{"formula": "hydroxylated α-Al2O3(0001), with 15.3 bridging OH per nm²", "case": "Al atom (in C2H5Al; bonded to C, and to 3 O of the surface) of the adsorbed product of the step O-H* + O-AlEt2* → (O)2AlEt* + C2H6 (earlier: AlEt3 monomer binds at O-H and loses Et as C2H6), coverage 0.73 per nm²", "xc": "PBEsol ΔSCF on r²SCAN+rVV10 geometries", "remark": "its lab check passed, but had no case like this; its calibration, in a metal, may not carry over; the product may have lower forms", "core-level Al 2p3/2 binding energy (from the vacuum level of the adsorbate-free surface, calibrated to one measured line) [eV]": 77.18}